Y$_2$BiO$_2$(101) slab [I4/mmm, no. 139], 7.4 Å thick
functional: r²SCAN
surface energy σ: 1.02 J m-2

Ge$_2$SiC$_3$ [Cm, no. 8]
functional: PBE
average volume per atom: 11.9 Å³ per atom

TiSi [Cmmm], (100) surface, 12.7 Å film
functional: PBEsol
remark: doubtful
average DOS within approximately ±0.2 eV of the Fermi level: 0.592 states/eV per atom

YScAlN$_3$(11-20) slab [P3m1, no. 156], 9.5 Å thick
functional: PBEsol
conduction band minimum below the vacuum level: 2.30 eV